Within r²SCAN, the aluminum boride AlB2 in P6/mmm is found to have a ρ0λ along c of 6.753 10⁻¹⁶ Ω m². Within r²SCAN, intermetallic CaZr2Ag2 in I4/mmm is found to have a ρ0λ along c of 17.05 10⁻¹⁶ Ω m². Within r²SCAN, the strontium silicide SrSi2 in P6_3/mmc is found to have a ρ0λ along c of 26.04 10⁻¹⁶ Ω m². intermetallic ZrAuGa in P6_3mc was studied in r²SCAN, where its ρ0λ along c equals 36.26 10⁻¹⁶ Ω m². Ge2Sn in P4/nmm (using the Ni2Sn cell parameters) was studied in GGA-PBEsol, where its ρ0λ along c equals 6.419 10⁻¹⁶ Ω m². Within r²SCAN, ScHfSn in P4/nmm is found to have a ρ0λ along c of 69.29 10⁻¹⁶ Ω m². Within GGA-PBEsol, the lanthanum rhodium phosphide LaRhP in P6_3/mmc is found to have a ρ0λ along c of 21.94 10⁻¹⁶ Ω m², a Hill-averaged Poisson ratio of 0.364, a polycrystalline longitudinal sound velocity of 4.823 km/s, a S-wave velocity of the polycrystalline material of 2.227 km/s and a Debye characteristic temperature from elastic data of 275.3 K. Within r²SCAN, the zirconium nickel phosphide ZrNi2P2 in P-3m1 is found to have a ρ0λ along c of 7.796 10⁻¹⁶ Ω m².